RuSi (space group Pm-3m), dissolved Zn, rich limits set by the pure elements or spontaneous vacancies, ignoring other compounds by r2SCAN meta-GGA (remark: this method missed its lab check; may not be converged with the cell's size; this route is in doubt) → equilibrium activation energy for diffusion by the Si vacancy mechanism, relative to its most stable site (Ru-rich limit) 2.28 eV, equilibrium E_a for Si-vacancy-assisted diffusion from the ground-state site, Si-rich 2.55 eV